DFT results

At the PBEsol level, a neutral Sc vacancy (site 3 of 3) in Sc3In2GaN6 (Amm2) (24-atom cell, from the pure elements) shows a defect formation energy of 9.3 eV.
According to HSE06, Sb(In)⁰ in ordered In0.25Al0.75P0.5Sb0.5 (Cmm2) (pure-element reservoirs, 32-atom supercell) has a defect formation energy of 1.7 eV.
At the PBEsol level, V(Mo)⁰ in Mo1 Ta3 (P-1) (supercell size: 32 atoms, chemical potential limit: Ta-rich) shows a defect formation energy of 3.5 eV.
At the HSE06 level, a neutral In-on-Ti antisite (6-fold site) in Ti3InN2 (P63/mmc) (48-atom cell, from the pure elements) (remark: doubtful: it includes the strain energy of another functional's geometry) shows a defect formation energy of 6.9 eV.
At the LAK level, V(Sb)⁰ (site 4 of 4) in ordered In0.625Ga0.375As0.5Sb0.5 (P1) (pure-element reservoirs, 32-atom supercell) (remark: doubtful: it includes the strain energy of another functional's geometry) shows a defect formation energy of 1.7 eV.
At the PET-OMat-S (machine-learned potential) level, V(Zr)⁰ (15-fold site) in Ni1 Sb4 Sn1 Zr10 (C2) (pure-element reservoirs, 32-atom supercell) shows a defect formation energy of 1.7 eV.
According to r2SCAN, Na(i)⁰ in O3-type NaTiS2 (pure-element reservoirs, 28-atom supercell) has a defect formation energy of 1.8 eV.
According to PBEsol, V(O)⁰ in Hf1 O6 Pt2 (P-31m) (pure-element reservoirs, 27-atom supercell) has a defect formation energy of 2.7 eV.
At the LDA level, Te(W)⁰ (next to 6 Se) in Se3 Ta1 Te1 W1 (P3m1) (pure-element reservoirs, 36-atom supercell) (remark: doubtful: it includes the strain energy of another functional's geometry) shows a defect formation energy of 3.3 eV.
At the HSE06 level, Au(i)⁰ in Au2 Sn1 Y2 (P42/mnm) (pure-element reservoirs, 40-atom supercell) (remark: doubtful: it includes the strain energy of another functional's geometry) shows a defect formation energy of 0.2 eV.
At the MACE-MPA-0 (machine-learned potential) level, Sn(S)⁰ (next to 3 Pt) in Pt1 S2 Se8 Sn4 (P3m1) (pure-element reservoirs, 45-atom supercell) (remark: doubtful: it includes the strain energy of another functional's geometry) shows a defect formation energy of -0.1 eV.
At the MACE-MPA-0 (machine-learned potential) level, V(Ge)⁰ in Ge2 Rh3 (P-3m1) (supercell size: 30 atoms, chemical potential limit: Ge-rich) shows a defect formation energy of 2.6 eV.
According to PBEsol, V(Mg)⁰ (next to 1 S and 3 Te) in Mg2 S1 Te6 Zn5 (R3m) (pure-element reservoirs, 42-atom supercell) has a defect formation energy of 3.4 eV.
According to PBEsol, U(Ir)⁰ (next to 6 Sn and 3 U) in Ir1 Sn1 U1 (P-62m) (pure-element reservoirs, 27-atom supercell) has a defect formation energy of 2.6 eV.
At the r2SCAN+SOC level, V(Ga)⁰ (site 3 of 3) in Cu3 Ga4 Pd1 Y2 (P-4m2) (pure-element reservoirs, 30-atom supercell) (remark: doubtful: it includes the strain energy of another functional's geometry) shows a defect formation energy of 1.8 eV.
At the r2SCAN level, Sn(Ru)⁰ in Ru3 S2 Sn2 (R-3m) (pure-element reservoirs, 28-atom supercell) shows a defect formation energy of 1.1 eV.
At the PET-OMAD-S (machine-learned potential) level, V(Ga)⁰ (11-fold site) in Ga5 Y1 Zn1 (P4/mmm) (pure-element reservoirs, 28-atom supercell) shows a defect formation energy of 0.4 eV.
At the r2SCAN+rVV10 level, Cu(i)⁰ in Hg1 I1 N1 O3 (Pnma) (pure-element reservoirs, 48-atom supercell) (remark: doubtful: the cell isn't fully relaxed) shows a defect formation energy of 1.3 eV.
At the r2SCAN level, V(Sc)⁰ (site 2 of 2) in Sc3 Te4 (Cmmm) (supercell size: 28 atoms, chemical potential limit: Sc-rich) shows a defect formation energy of 1.6 eV.
According to LDA, Ir(Mg)⁰ (next to 2 Ir and 7 Mg) in Ir1 Mg6 (Cmcm) (supercell size: 42 atoms, chemical potential limit: Ir-rich) (remark: doubtful: it includes the strain energy of another functional's geometry) has a defect formation energy of 0.8 eV.
At the r2SCAN level, a neutral W-on-Zr antisite in Zr2Ta3WC6 (P-3m1) (36-atom cell, from the pure elements) (remark: doubtful) shows a defect formation energy of 2.6 eV.
According to MS-PBEl, V(Y)⁰ in La1 O3 Y1 (P-6m2) (pure-element reservoirs, 30-atom supercell) (remark: doubtful: it includes the strain energy of another functional's geometry) has a defect formation energy of 11.7 eV.
At the HSE06 level, C(Si)⁰ in C1 Ge3 Si1 (C2/m) (pure-element reservoirs, 30-atom supercell) (remark: doubtful: it includes the strain energy of another functional's geometry) shows a defect formation energy of 1.0 eV.
At the r2SCAN level, V(Pb)⁰ in Cd1 K2 O4 Pb1 (P2/m) (pure-element reservoirs, 32-atom supercell) shows a defect formation energy of 8.2 eV.